Simulation summary

With hybrid DFT (HSE06), we obtain for RuCo2GeSi2 (Amm2) (+2% uniaxial strain along [001], other dimensions held) a magnetic moment of 0.3 Bohr magnetons per atom.
With DFT (r2SCAN), we obtain for SrFeAlSe$_4$ (P4/nbm, #125) a magnetic moment of 0.7 Bohr magnetons per atom.
With vdW-DF2, we obtain for Ni3O8 (R-3) a magnetic moment of 0.4 Bohr magnetons per atom.
With DFT (r2SCAN), we obtain for Mn3Ag4In (I4/mmm) (remark: not the ground state) a magnetic moment of 1.5 Bohr magnetons per atom.
With DFT (r2SCAN), we obtain for Re$_{13}$Fe$_3$ (Amm2, #38) a magnetic moment of 0.3 Bohr magnetons per atom.
With PBEsol+U, we obtain for PrRhSi (P4/nmm, #129) (remark: doubtful: the run may have ended in a false, metastable or unconverged electronic or spin state) a magnetic moment of 0.9 Bohr magnetons per atom.
Calculations on Hf$_2$TiIrO$_8$ (C2/m, #12) (-4.5% biaxial strain parallel to (001), zero out-of-plane strain) with hybrid DFT (HSE06) yield a magnetic moment of 0.1 Bohr magnetons per atom.
Calculations on Mn$_2$Co$_3$Zn (P-3m1, #164) with HLE17 yield a magnetic moment of 1.9 Bohr magnetons per atom.